Computed values

With r²SCANh, we obtain for La1 Rh1 Te1 in P63mc a theoretical band gap of 0.0 eV.
Calculations on F4 Zr1 in I4/mmm with PBE0 yield a theoretical band gap of 7.7 eV.
Calculations on Cu1 Ir2 Os3 in P-6m2 with DFT (r2SCAN) yield a theoretical band gap of 0.0 eV.
Calculations on Ag3 S4 V1 in P-43m (start: r²SCAN) with GW (G0W0@r²SCAN) yield a theoretical band gap of 1.8 eV.
Calculations on As1 Ba2 Rb2 in R-3m with optB86b-vdW yield a theoretical band gap of 0.0 eV.
With r²SCAN+rVV10, we obtain for K5NaP2 in P3m1 a theoretical band gap of 0.6 eV.
Calculations on Co1 F9 K2 Ni2 in P3m1 with r²SCAN+U yield a theoretical band gap of 1.8 eV.
Calculations on Ag3 Cl1 Te4 in R3m with r²SCAN+rVV10 yield a theoretical band gap of 0.5 eV.